DFT results

LDA gives the (10-11) surface plane of Mg2PbF6 (space group P-31m) (10.3 Å thick) an E_vac − E_VBM of 7.7 eV.
HSE06 gives the (100) surface of AuAl (space group P4/nmm) (10.6 Å film) a calculated bandgap of 0.0 eV. When bulk AuAl (phase not stated) is measured, the band gap is 0 eV (metallic, no gap).
LDA predicts that the (100) surface of BaCaGe (space group Pnma) (17.0 Å film) (remark: doubtful: it includes the strain energy of another functional's geometry) has a specific surface energy of 0.9 J/m2.
N12 gives the (110) surface plane of Fe2Ni3Cu (space group P4/mmm) (3.5 Å thick) an electron work function of 4.3 eV.
vdW-DF3-opt1 gives a Li atom occupying a Mg lattice site (Li_{Mg}) in MgPt6Pd (space group Fm-3m) (1/4 substitution) (remark: doubtful: it includes the strain energy of another functional's geometry) a substitutional energy of 0.7 eV.
r²SCAN gives a neutral Al vacancy (V_{Al}) in ZrGaAl2 (space group P4/mmm) (supercell of 32 atoms) a near-Fermi-level density of states (DOS, window half-width ≈ 0.4 eV) of 0.365 states/eV per atom.
DD-RSH-CAM predicts that Cd substituting for Zn (site 3 of 6) in ZnSe (space group Cm) (1 in 18) has a calculated widest band gap in the vicinity of the Fermi level of 2.784 eV and a calculated energy gap between occupied and unoccupied states of 2.784 eV. As measured, undoped ZnSe (zincblende, F-43m) has a band gap of 2.7 eV (298 K).
PBEsol predicts that the (100) surface of Ce2Fe2O3S2 (space group I4/mmm) (5.8 Å film) has a near-Fermi-level density of states (DOS, window half-width ≈ 0.2 eV) of 1.358 states/eV per atom, a spin polarization around the Fermi energy of -91.72 % and a maximum spin magnetic moment on a single atom of 2.852 μB.
PET-OMat-S (machine-learned potential) gives Co4ZnGa3 (space group P4/mmm) a G_VRH of 78.11 GPa, an isotropic Young's modulus in the Voigt–Reuss–Hill (VRH) scheme of 203.2 GPa, a stiffness matrix element C11 of 231.6 GPa, a stiffness matrix element C12 of 143.4 GPa, a stiffness matrix element C13 of 135.9 GPa and a stiffness matrix element C33 of 235.8 GPa.
optB86b-vdW gives Ge substituting for Co in C15 TiCo2 (space group Fd-3m) (1 in 16) (remark: doubtful: it includes the strain energy of another functional's geometry) a substitutional energy of -0.6 eV.
HSE06 gives an Al atom occupying a Ga lattice site (Al_{Ga}) (next to 3 As and 1 P) in Ga7P4As3 (space group Imm2) (1/14 substitution) (remark: doubtful: it includes the strain energy of another functional's geometry) a substitutional energy of -0.3 eV.
HSE06 predicts that a Ge atom occupying an Al lattice site (Ge_{Al}) in beta-AgAlO2 (1/8 substitution) has a calculated widest band gap in the vicinity of the Fermi level of 2.028 eV and a calculated energy gap between occupied and unoccupied states of 0.000 eV. In the lab, undoped AgAlO2 (orthorhombic β, Pna21) shows a band gap of 2.95 eV.
rVV10 gives BaBi2O4 (space group C2/m) an atomic volume of 20 A^3/atom.
HSE06 gives a neutral Co vacancy (V_{Co}) in TiIrCoAl (space group P4mm) (supercell of 32 atoms) (remark: doubtful: the cells may be in different spin or electronic states, so their differences needn't come from the stated change) a near-Fermi-level density of states (DOS, window half-width ≈ 0.4 eV) of 0.219 states/eV per atom and a net spin magnetic moment per cell of 5.423 μB.
SG4 predicts that the (001) surface plane of NaCdAs (space group Pnma) (8.0 Å thick) has an E_vac − E_VBM of 3.0 eV.
HSE06 gives an In atom occupying a Ge lattice site (In_{Ge}) in SrSnGeO5 (space group C2/c) (1/4 substitution) a substitutional energy of 4.1 eV.
HSE06 predicts that the (11-20) surface plane of CsGeSbBr6 (space group P312) (10.8 Å thick) has a calculated lowest direct bandgap of 3.190 eV.
vdW-DF3-opt2 gives the (11-20) surface of Ca2TeCl2 (space group P-3m1) (9.0 Å film) an E_vac − E_VBM of 4.9 eV.
SevenNet-l3i5 (machine-learned potential) gives a neutral In-on-Ti antisite (In_{Ti}) in TiIr2In (space group I4/mmm) (32-atom cell, chemical potentials of the pure elements) a formation energy E_f of 1.8 eV.
PBEsol+D3(BJ) gives the (010) surface plane of HgZn2Te3 (space group Cc) (13.2 Å thick) an electron affinity of 3.9 eV.
HSE06 gives an In atom occupying a Zn lattice site (In_{Zn}) (site 3 of 3) in Zn3S2Se (space group Cmc2_1) (In doping level: 8.33%) (remark: doubtful) a net spin magnetic moment per cell of 0.000 μB and a maximum spin magnetic moment on a single atom of 0.000 μB.
HSE06@PBE gives a S atom occupying an I lattice site (S_{I}) (4-fold site) in BaI2 (space group P31m) (1/18 substitution) a calculated widest band gap in the vicinity of the Fermi level of 2.158 eV, a calculated energy gap between occupied and unoccupied states of 1.610 eV, a net spin magnetic moment per cell of 1 μB and a maximum spin magnetic moment on a single atom of 0.312 μB.
r2SCAN+D3(BJ)-ATM gives a neutral Bi-on-Cd antisite (site 2 of 2) in CdBiSb (space group P1) (36-atom cell) a near-Fermi-level density of states (DOS, window half-width ≈ 0.4 eV) of 0.395 states/eV per atom.
rev-vdW-DF2 gives the (001) surface plane of NiCu3 (space group Pmmn) (17.2 Å thick) a near-Fermi-level density of states (DOS, window half-width ≈ 0.2 eV) of 0.438 states/eV per atom.